Simulation summary

HgAsP (P41212) (temperature: 300) was studied in Boltzmann equation in r2SCAN, where its average frequency-normalised phonon linewidth at 300 K (Boltzmann transport, r2SCAN) equals 2.87 % and its wave-like tunneling fraction of the lattice thermal conductivity at 300 K from the Boltzmann transport equation with r2SCAN equals 11.91 %. Within Boltzmann equation in r2SCAN, Fr₂SiO₃ (C2/m, no. 12) (temperature: 300) is found to have an average frequency-normalised phonon linewidth at 300 K (Boltzmann transport, r2SCAN) of 8.90 %. Within Boltzmann equation in r2SCAN, Cd₃Hg₃Cs₄Te₆S₂ (C2, no. 5) (temperature: 300) is found to have an average frequency-normalised phonon linewidth at 300 K (Boltzmann transport, r2SCAN) of 8.90 %.